First-principles data

crystal & system & method & remark & shortest edge of the pseudocubic cell [Å] & middle edge of the pseudocubic cell [Å] & longest edge of the pseudocubic cell [Å] \\
\hline
tetragonal P42/nmc phase of ZrO2 with 6.25% Ce on cation sites, the dopants filling neighbouring cation planes one after another, planes normal to the polar phase's b axis & stress-free, Zr30Ce2O64 cell & r2SCAN+rVV10 & - & 5.104 & 5.104 & 5.217 \\
antipolar Pbca phase of Hf0.5Zr0.5O2 with 6.25% Si substitution on the cation sublattice & clamped to the polar phase's (001) plane at +1% biaxial strain, in its own lowest orientation, one quasi-random Hf15Zr15Si2O64 cell & LDA & not checked against measurements & 4.898 & 5.029 & 5.279 \\
Ga:Hf0.5Zr0.5O2 in the antipolar Pbca phase, 6.25 cation% Ga, with compensating V_O on 1.56% of O sites & clamped to the polar phase's (111) plane at 0% biaxial strain, in its own lowest orientation, one quasi-random Hf15Zr15Ga2O63 cell & r2SCAN & not checked against measurements & 5.014 & 5.081 & 5.237 \\
antipolar orthorhombic (Pbca) HfO2 with Al on 6.25% of the cation sites, Si on 3.12% of the cation sites and compensating vacancies on 1.56% of the O sites & stress-free, one quasi-random Hf29Al2SiO63 cell & PBEsol & not checked against measurements & 4.988 & 5.031 & 5.162 \\